Simulation summary

BaPbHfNbO6 (space group P4/nmm) by r2SCAN -> crystal density 8.512 g/cm^3, mean nearest-neighbor separation 2.206 Å, lattice parameter a 5.812 Å, length of lattice vector c 8.222 Å
In2BP2As (space group I-4m2) by r2SCAN -> Debye temperature derived from elastic moduli 337.5 K